1. Cm₂SeCl₄ (C2/c): r2SCAN+rVV10 mean net Bader charge per curium atom 1.99 e, average net Bader charge per Se atom -1.10 e, average net Bader charge per Cl atom -0.72 e
2. Ti3NbMo (C2/m): r2SCAN average net Bader charge per Ti atom 0.62 e, average net Bader charge per Nb atom -0.38 e, average net Bader charge per Mo atom -1.47 e